tetragonal CuInGa4S8 (space group P-42m, no. 111) by SG4 -> enthalpy of formation -0.58 eV/atom
monoclinic Cd6SSe5 (space group C2/m, no. 12) by LDA -> enthalpy of formation -0.48 eV/atom
tetragonal Ta4RuCo (space group I422, no. 97) by HSE -> enthalpy of formation -0.13 eV/atom
tetragonal CuHg2InSe4 (space group I-42m, no. 121) by BLYP+D3(BJ) -> enthalpy of formation -0.30 eV/atom
wurtzite MgSe (space group P63mc, no. 186) by r²SCAN -> enthalpy of formation -1.48 eV/atom; vs measured: MgSe (phase not stated): formation enthalpy = -272.9 kJ/mol
orthorhombic Al5As2Sb3 (space group Imm2, no. 44) by rev-vdW-DF2 (remark: doubtful: it includes the strain energy of another functional's geometry) -> enthalpy of formation -0.28 eV/atom
orthorhombic RbKAuAs (space group Ama2, no. 40) by SCAN+rVV10 -> enthalpy of formation -0.63 eV/atom
tetragonal IrPt4 (space group I4/m, no. 87) by r²SCAN -> enthalpy of formation 0.05 eV/atom